{"formula": "rhombohedral CaMgS2O8", "sg": "R-3, #148", "xc": "PBEsol", "remark": "without LO-TO splitting", "highest optical phonon frequency at Γ [1/cm]": 1155}